Simulation summary

## B3 Si1 in Imma, #74, aluminum atom occupying a silicon lattice site (AlSi)
the study of a defect (r²SCAN, against HSE06's band edges) results
defect's formation energy in mid-gap, under the growth that favours it: 1.28 eV